Crystal, Space group, Case, Theory, Remark, Result
the gas-phase reaction Bi(NEtMe)3 + NH3 → Bi(NH2)(NEtMe)2 + HNEtMe, -, -, ωB97M(2)//PBE0-D3(BJ), not checked against measurements, 298 K reaction enthalpy 6.9 kJ mol⁻¹
a-HfO2 slab with 6.7 surface OH per nm², -, "dichlorobis(cyclopentadienyl)hafnium adsorbed on a full inhibitor layer of bis(dimethylamino)dimethylsilane (bound by SiMe2(NMe2)2 + H* → SiC4H12N* + C2H7N; 1.7 per nm²), less one molecule per cell,, lateral cell area: 1.19 nm²", HSE06-D3(BJ)//r2SCAN+rVV10, not checked against measurements; one patch of a glass that a learned potential made, "adsorption energy of the intact molecule, negative when bound -1.61 eV"
F-43m SiGe host with antimony incorporated at 3.12% of the silicon lattice positions (7.3×10²⁰ cm⁻³), -, "long-range-ordered alloy, regularly spaced neutral dopants, constrained to the pristine r2SCAN cell, no SO coupling", HSE06 on r2SCAN geometries, this method missed its lab check, "m*_opt (undoped host, rigid bands, same electron concentration) 0.361 m0; unscreened plasma frequency ħω_p (rigid-band model of the undoped host, same electron density) 1.67 eV"
CHC(CH)O(ads) → CHCO(ads) + CH(ads) on Ru(10-15), -, -, harmonic transition-state theory on optB88-vdW//rev-vdW-DF2, the same calculation in rev-vdW-DF2 missed its lab check on barriers, "log10(kf/s⁻¹) at 200 °C 3.2; log10(kf/s⁻¹) at 300 °C 5.0; log10(kf/s⁻¹) at 400 °C 6.3; log₁₀(k_−1/s⁻¹), reverse step, per site with θ = 1 for each reacting adsorbate, T = 300 °C -0.3"
D023 Al3Zr, I4/mmm, "averaged over orientations, single crystal with fully diffuse surfaces, D023 structure", RPBE + a Boltzmann size-effect model, not checked against measurements; its bulk resistivity comes from a calculation that missed its lab check, "ρ_film (5 nm, 295 K) 32.0 uOhm cm; ρ_film (10 nm, 295 K) 22.6 uOhm cm; ρ_film (20 nm, 295 K) 17.3 uOhm cm; ρ_film (50 nm, 295 K) 14.0 uOhm cm"
alpha-Al2O3, -, "Hf on the Al site, most stable configuration of each charge state", r2SCAN, not checked against measurements, "ΔV_rel (q = -1, EF = EV) 16.9 Å³; relaxation volume in charge state -1 with the Fermi level at the conduction band minimum 8.9 Å³; sensitivity of the defect formation energy to biaxial tensile strain in the (001) plane, charge state -1, electron chemical potential at the VBM -613 meV/%; formation energy strain slope, uniaxial tension ∥ [100], q = -1, EF − E_VBM = 0 -216 meV/%"
Ta2N, P-3m1, r2SCAN-relaxed structure, LAK + Boltzmann transport with a constant mean free path, not checked against measurements, "relative resistivity change in a transverse magnetic field (orbital effect, averaged over three axes, B times mean free path of 100 T nm) 1.5 %; relative resistivity change in a transverse magnetic field (orbital effect, averaged over three axes, B times mean free path of 1000 T nm) 32 %; orbital Δρ/ρ (B ∥ I, three-axis average, Bℓ = 100 T nm) 0.66 %; orbital Δρ/ρ (B ∥ I, three-axis average, Bℓ = 1000 T nm) 15 %"
NiAl, Pm-3m, O hopping between interstitial positions, r2SCAN+rVV10 + harmonic transition-state theory on rescaled r2SCAN geometries and vibrations, "not checked against measurements; rough, as the barrier is comparable to kT; most of the impurity would be trapped at vacancies, so a measured diffusivity would be lower", common logarithm of the diffusion constant in m² s⁻¹ at 100 °C -8.4; common logarithm of the diffusion constant in m² s⁻¹ at 400 °C -8.3; common logarithm of the diffusion constant in m² s⁻¹ at 800 °C -8.3; apparent activation energy of the diffusion coefficient at 400 °C 0.01 eV; common logarithm of the diffusion frequency factor D₀ in m²/s at 400 °C -8.2